First-principles data

Compound, Case, Functional, Remark, Initial-state O 1s binding-energy shift (relative to its element's mean in the defect-free film) [eV], Initial-state O 1s binding-energy shift (relative to the same atom without the defect) [eV]
"a-InGaZnO4 (low density, 5.24 g/cc)", "O atom (bonded to 1 In and 2 Zn; 3.70 Å from the defect) at an O vacancy (charge +2; the missing O was bonded to 1 Ga and 3 Zn; nearest metals Zn at 1.8 Å, Ga at 2.0 Å, Zn at 2.8 Å, Zn at 2.8 Å and In at 3.5 Å)", r2SCAN, "not checked against measurements; a learned potential made the glass; includes a lasting rearrangement of the glass; without the cell's charged background, about 0.2 eV higher per unit of positive charge; with the core hole its sign may differ", -0.43, 0.16